DFT results

Formula, Space group, Theory, Remark, Result
AuRbH2I4, #23, r2SCAN meta-GGA, -, volume per atom 34.5 Å^3/atom
Nb-Sn compound Nb2Sn, #65, r2SCAN meta-GGA, without LO-TO splitting, highest phonon wavenumber at q = 0 (without LO–TO splitting) 248 cm⁻¹